Computed values

Task: estimate the SCAN result for Ga₂Te₅ (I4/m, No. 87) (+2.25% [001]/[100] shear strain) (remark: doubtful).
Answer: CBM effective mass 0.20 m0

Q: What does HSE06 give for Y4SnPTe2 (Imma) (C2/m order with 46% unlike pairs)?
A: The calculated E_gap is 0.00 eV.

Q: What does MS1 give for Mg₂P₂O₇ (P2₁/c, No. 14) (remark: doubtful: it includes the strain energy of another functional's geometry)?
A: The ΔH_f is -2.68 eV per atom.

Q: What does PBE0 give for BaSr3O3 (Imm2) (+0.5% biaxial strain in the (001) plane)?
A: The calculated lowest direct band-gap energy E_dir is 1.205 eV.